Simulation summary

alpha-gallium(III) oxide, P incorporated on the O sublattice (PO), q = +5, P relaxed into a vacancy–P_i-like complex, phonon–electron scattering omitted, n_def = 1 × 10^20 cm^-3, directional avg.
functional: PBEsol (partly with r2SCAN force constants) + T-matrix and Boltzmann transport
remark: the same calculation in r2SCAN missed its lab check on dopants that give free carriers; the defect's scattering is probably a little low
κ_L (300 K, boundary MFP 20 nm): 4.17 W/(m K)
κ_L (300 K, boundary MFP 100 nm): 5.54 W/(m K)
κ_L (300 K, boundary MFP 1000 nm): 7.59 W/(m K)